DFT results

When GeInO7SiY (space group No. 1) is calculated with PBE (remark: doubtful), the hole mass (harmonic mean over directions) is 2.026 m_e.